r2SCAN+rVV10 gives a freestanding HfO₂ membrane with (101) faces and 7 cation layers, derived from the monoclinic P21/c polymorph (without adsorbed species) (remark: not checked against measurements; the k-mesh can miss a band edge) an ionisation potential averaged over the two faces of 6.51 eV, an E_vac − E_CBM averaged over both faces of 1.79 eV and a theoretical bandgap (counting any surface states) of 4.73 eV.
one-shot HSE06 on r2SCAN+rVV10 orbitals and geometries gives a freestanding ZrO₂ membrane with (100) faces and 6 cation layers, derived from the monoclinic P21/c polymorph (without adsorbed species) (remark: not checked against measurements; the k-mesh can miss a band edge) an ionisation potential averaged over the two faces of 8.26 eV, an E_vac − E_CBM averaged over both faces of 3.16 eV and a theoretical bandgap (counting any surface states) of 5.10 eV.
r2SCAN+rVV10 gives an unsupported (001) nanosheet comprising 4 cationic layers of orthorhombic Pca21-Hf₀.₅Zr₀.₅O₂ (polar axis along c, alternating Hf and Zr planes, 2 H₂O adsorbed on each surface and 1 H⁺ transferred from the positive to the negative surface per 26 Å² cell) (remark: not checked against measurements; sensitive to the arrangement of H; the k-mesh can miss a band edge) an IP of the P+ surface of 6.02 eV, an ionisation energy at the polarisation's negative face of 5.60 eV, a P+ surface electron affinity of 1.42 eV, an electron affinity χ of the negatively poled surface of 1.00 eV and a theoretical bandgap (counting any surface states) of 4.60 eV.